DFT results

Formula & Symmetry & Case & Method & Electronic permittivity by independent particles & experiment \\
\hline
ordered GeSe0.5S0.5 & Pmn2_1, #31 & gap: HSE06, wavelength: 589, thickness: 500 & r2SCAN+rVV10 with independent particles and HSE06's gap & 11.43 & - \\
B-type Tb2O3 & - & gap: HSE06, wavelength: 589, thickness: 500 & PBE with independent particles and HSE06's gap & 4.06 & Tb2O3 (cubic C-type, Ia-3): electronic permittivity 4.5 \\
monoclinic Tm2O3 & - & gap: HSE06, wavelength: 589, thickness: 500 & PBE with independent particles and HSE06's gap & 3.90 & - \\
Al3RhO6 & R-3, #148 & gap: HSE06, wavelength: 589, thickness: 500 & r2SCAN+rVV10 with independent particles and HSE06's gap & 3.97 & - \\
Ra3Cd2O3S2 & R3m, #160 & gap: HSE06, wavelength: 589, thickness: 500 & r2SCAN+rVV10 with independent particles and HSE06's gap & 4.47 & - \\
(P4S4)(NH3)2 & P1 & gap: HSE06, wavelength: 589, thickness: 500 & r2SCAN+D4 with independent particles and HSE06's gap & 4.61 & - \\
chalcopyrite BeSiAs2 & I-42d & gap: HSE06, wavelength: 589, thickness: 500 & r2SCAN+rVV10 with independent particles and HSE06's gap & 9.34 & - \\
GaTaO4 & Cmmm, #65 & gap: HSE06, wavelength: 589, thickness: 500 & r2SCAN with independent particles and HSE06's gap & 4.39 & - \\
KPd3Br7 & R3 & gap: HSE06, wavelength: 589, thickness: 500 & r2SCAN+rVV10 with independent particles and HSE06's gap & 6.39 & - \\
ordered Sc0.25Ga0.75N & Pm-3m, #221 & gap: HSE06, wavelength: 589, thickness: 500 & r2SCAN with independent particles and HSE06's gap & 7.34 & - \\
Ba3GaSnH5 & R3m, #160 & gap: HSE06, wavelength: 589, thickness: 500 & r2SCAN with independent particles and HSE06's gap & 7.46 & - \\
KZnAs & P63/mmc & gap: HSE06, wavelength: 800, thickness: 500 & r2SCAN+rVV10 with independent particles and HSE06's gap & 7.87 & - \\